First-principles data

GaAl5P5Sb (Cm) by PET-OMat-S (machine-learned potential) → heat of formation -0.48 eV/atom
indium(II) selenide (InSe), nanosheet by rSCAN → CBM effective mass 0.20 m_0
GeSiCSn (Pmm2) by GGA-PBE → heat of formation 0.49 eV/atom
elemental selenium (Se) (C2/m) by GGA-PBE (remark: doubtful: the k-mesh, or the interpolation on it, may be too coarse) → density of states N(E) averaged over approximately EF ± 0.2 eV 0.137 states/eV per atom
LiCuF₂ (P4/mmm) by GGA-PBE → cell volume per atom 11.1 Å3/atom
ZrTa2Ge2Si4 (C2) by GGA-PBE → average distance from the Zr site to its 14 nearest neighbors 2.941 angstrom
HfTi2VO8 (P2), +2% uniaxial strain along [010], other dimensions held by DFT-LDA → ⟨dNN⟩ 1.922 angstrom, shortest bond length from V to its first coordination sphere 1.892 angstrom, first-shell V bond distance (max.) 1.940 angstrom
ordered Zr₀.₅Ti₀.₅Si₂ (F222), shear strain of +3.38% between the [010] and [100] directions by r²SCAN → density of states N(E) averaged over approximately EF ± 0.2 eV 0.340 states/eV per atom
Tl₂AuCuO₂ (C2/m) by GGA-PBEsol → CBM effective mass 0.44 m_0
scandium orthotantalate (ScTaO₄) (I4̄m2) by GGA-PBE → density ρ 5.943 g/cm3, ⟨dNN⟩ 2.006 angstrom, lattice parameter a 3.954 angstrom, unit-cell edge length c 10.36 angstrom, average distance from the Sc site to its 4 nearest neighbors 2.067 angstrom
YLuTa2O8 (C2), +2.4% biaxial strain in the (001) plane by r²SCAN → first-shell Y bond distance (max.) 2.471 angstrom, (001) out-of-plane strain -2.070 %
MgLa₂O₄ (I4/mmm), shear strain of +0.75% between the [110] and [001] directions by GGA-PBEsol → energy difference ΔE with respect to the unstrained lattice 0.191 meV atom⁻¹, shear stress component 0.610 GPa
Sc₂AlBiO₆ (R3), R3-ordered, unlike-pair fraction 25% by HSE03 → computed energy band gap 3.62 eV
ordered SnZr₀.₅Ti₀.₅O₃ (P4/mmm) by SevenNet-l3i5 (machine-learned potential) (remark: without LO-TO splitting) → maximum zone-center phonon frequency (no LO-TO splitting) 793 1/cm
InGaNAs (P3m1), +1.2% [112̄0] uniaxial strain by GGA-PBEsol → density of states N(E) averaged over approximately EF ± 0.2 eV 0.123 states/eV per atom, energy difference ΔE with respect to the unstrained lattice 0.601 meV atom⁻¹, axial stress under uniaxial loading (tensile positive) 0.946 GPa
ordered Hf₀.₅Zr₀.₅TiMoN₃ (Pm), +2% (001) biaxial strain, out-of-plane dimension fixed by GGA-PBE → computed energy band gap 0.00 eV